{"formula": "cubic perovskite BaMoO3", "sg": "Pm-3m", "case": "(211) surface", "xc": "PBEsol", "workfunction [eV]": 3.20}